{"compound": "MnGa2F6", "space_group": "C2/c", "method": "r2SCAN+U", "⟨q_Bader⟩(Mn) [e]": 1.69, "⟨q_Bader⟩(Ga) [e]": 1.49, "⟨q_Bader⟩(F) [e]": -0.78}
{"compound": "CaPd4In6", "space_group": "P-6m2", "method": "DFT (r2SCAN)", "unscreened plasma frequency [eV]": 5.27, "Fermi-surface rms average of vF [×10⁵ m/s]": 8.07, "ρλ [×10⁻¹⁶ Ω m²]": 15.2, "plasma frequency along the direction where it is lowest [eV]": 4.37, "maximum plasma energy ħω_p [eV]": 6.72, "ρ × λ (best axis) [×10⁻¹⁶ Ω m²]": 10.2}
{"compound": "magnesium hexafluoroarsenate", "space_group": "P-1", "method": "r2SCAN+rVV10", "shear modulus [GPa]": 20.4, "Young's modulus E [GPa]": 48.8, "Poisson's ratio σ": 0.20, "ρ_calc [g/cm³]": 3.80, "modulus of hydrostatic compression [GPa]": 24.8, "universal anisotropic index": 0.68}
{"compound": "Au₂BrIRb₄", "space_group": "P2/m", "method": "r2SCAN+rVV10", "dNN(Rb–Au) [Å]": 3.41, "dNN(Rb–Br) [Å]": 3.47, "dNN(Rb–I) [Å]": 3.56}
{"compound": "CHf₂", "space_group": "R-3m", "method": "DFT (r2SCAN)", "atomic volume [Å³/atom]": 16.3}
{"compound": "Fe₄GaSb₁₂", "space_group": "Im-3", "method": "DFT (r2SCAN)", "largest magnetic moment from the spin density integrated over an atomic sphere [Bohr magnetons]": 1.67, "relative energy of the lowest-lying non-altermagnetic spin structure (lowest altermagnet taken as zero) [meV per magnetic atom]": -16}
{"compound": "Ca₃Ga₂Pd₃", "space_group": "Cmcm", "method": "DFT (r2SCAN)", "N_3d(EF) of Ca in states/(eV·Ca atom)": 0.34, "N_4d(EF) of Pd in states/(eV·Pd atom)": 0.20, "N_4s(EF) of Ga in states/(eV·Ga atom)": 0.056, "N_4p(EF) of Ga in states/(eV·Ga atom)": 0.82}
{"compound": "CrCu₂O₄", "space_group": "I4₁/amd", "method": "r2SCAN+U", "atomic volume [Å³/atom]": 10.6}